formula	space group	case	method	remark	result
HgCrTeO6	C2/c	-	Boltzmann equation in r2SCAN	without scattering by spins	ratio of largest to smallest principal lattice thermal conductivity at 300 K from the phonon Boltzmann equation at the r²SCAN level 2.63; lowest directional κ_L at 300 K (r2SCAN) 1.63 W/m·K; directionally averaged lattice thermal conductivity κ_L at 300 K from the r2SCAN phonon BTE 3.12 W/m·K
intermetallic Zr₂Be₂Zn	P4/mbm	spin-orbit: if heavy	phonons alone in r2SCAN, at 300 K	-	phonon-limited electrical resistivity at 300 K (r2SCAN, including any spin-orbit correction) 86.02 μΩ-cm; electronic mean free path ℓ at T = 300 K from r²SCAN, with any spin–orbit coupling correction included 6.6 nm
cobalt tin fluoride (CoSnF₆)	R-3	-	r2SCAN with the gap of HSE06, with independent particles	-	film extinction coefficient at 365 nm 0.00; index of refraction of the film at 365 nm 1.51
ZrCuSiAs-type LaZnAsO	P4/nmm	temperature: 300, bands: hse06, carriers: electrons, doping: 19	strained cells' stresses (r2SCAN)	-	longitudinal elastic modulus (AMSET input) 132 GPa
Ca6CdMnO8	P4/mmm	-	r2SCAN+U	-	shear modulus 79 GPa; Young modulus 195 GPa
BaTh3As4	P63/mmc	(10-16) surface	r2SCAN+rVV10	-	workfunction 3.22 eV
thallium silver telluride (TlAgTe₃)	C2/c	-	r2SCAN with the gap of HSE06, with independent particles	-	film extinction coefficient at 365 nm 2.48; index of refraction of the film at 365 nm 2.73
manganese aluminum tin oxide (MnAlSnO₅)	Pnnm	-	PBEsol+DMFT at 600 K with no U on the anions, paramagnetic, at long wavelengths	-	DMFT refractive index n in the long-wavelength limit 1.94
intermetallic MnIr₂Al₄	R-3m	-	DFT (r2SCAN)	-	calculated band-gap energy 0.00 eV
nickel rhodium boride (NiRhB)	C2/m	(001) surface, spin polarization neglected	DFT (r2SCAN)	-	surface energy per unit area 2.36 J/m^2
Sc3IrAl3Si2	P-62m	-	DFT (r2SCAN)	-	calculated band-gap energy 0.00 eV
ScMoSi	Pnma	-	DFT (r2SCAN)	-	D_calc 5.54 g/cm³; decomposition energy ΔE_d (compound minus competing phases) -34 meV per atom; cohesion energy 5.44 eV atom⁻¹; electronic DOS g(E_F) 0.50 per eV per atom